First-principles data

Ti(H3SiO4)(OH)2(H2O)3⁺ (aq) (distorted octahedral, singlet, ligand bound by 1 O, protonated at O ×3; ligand, in any protonation state: silicate) was studied in B3LYP-D4/C-PCM with no outer waters, where its bond length from Ti to the ligand's O equals 1.838 Å, its shortest bond length from Ti to hydroxide equals 1.810 Å, its longest bond length from Ti to hydroxide equals 1.821 Å, its shortest bond length from Ti to water equals 2.159 Å and its longest bond length from Ti to water equals 2.208 Å.